First-principles data

We ran HSE06 on r2SCAN geometries on an In atom (neighbours O at 2.02, 2.11, 2.11 and 2.19 Å; nearest metal Ga at 3.12 Å; 1.82 Å from the defect) at an O vacancy with one H 4.1 Å away (charge 0; as H on metal; the missing O was bonded to 2 In and 1 Zn; the metals nearest to the vacant site are In at 1.8 Å, In at 1.9 Å, Zn at 2.2 Å, Zn at 2.5 Å and In at 3.5 Å) in low-density a-InGaZnO4 model with ρ = 5.24 g·cm⁻³ (remark: a learned potential made the glass; this form is never the stable one in HSE06) and found that its net s spin on the atom (in its PAW sphere) is 0.023 electrons, its net p spin on the atom (in its PAW sphere) is 0.035 electrons and its net d spin on the atom (in its PAW sphere) is 0.011 electrons.
When an O atom (bonded to 3 In and 1 Ga; 3.34 Å from the defect) at an O vacancy with one H 2.6 Å away (charge -1; as H on metal; the missing O was bonded to 2 In and 2 Zn; the metals nearest to the vacant site are In at 1.6 Å, In at 1.9 Å, Zn at 2.6 Å, Zn at 2.7 Å and Zn at 2.9 Å) in amorphous phase of In-Ga-Zn-O with 5:1:6 cation stoichiometry is calculated with r²SCAN (remark: not checked against measurements; a learned potential made the glass; it may ionize in a larger cell; metals trap two of the electrons, and in HSE06 such forms are almost never as stable as charge +1; without the cell's charged background, about 0.2 eV higher per unit of positive charge; with the core hole its sign may differ), the initial-state O 1s binding-energy shift (relative to its element's mean in the defect-free film) is 0.15 eV and the initial-state O 1s binding-energy shift (relative to the same atom without the defect) is -0.36 eV.
When SiH4* → SiH3* + H* on CoSi(100) (Co/Si-terminated) with 2.6 nm⁻² of preadsorbed acetylacetonate (1.56 nm² cell, acac: acetylacetonate) is calculated with optB88-vdW//rev-vdW-DF2 (remark: not checked against measurements), the reaction energy (each species adsorbed separately) is 0.51 eV.
We ran r²SCAN on an O self-interstitial in ZnO (total spin moment of 1 μB in the +1 charge state and 0 μB in the 0 charge state) (remark: one charge would lose its carrier to a band; such values missed their lab check) and found that its effective phonon energy (charge +1, along the +1/0 configuration coordinate) is 18 meV, its relaxation energy (charge 0, from the geometry of charge +1) is 0.79 eV, its Huang Rhys factor (charge 0, from the geometry of charge +1) is 22, its effective phonon energy (charge 0, along the +1/0 configuration coordinate) is 31 meV and its emission width at 0 K (electron capture at charge +1) is 0.48 eV.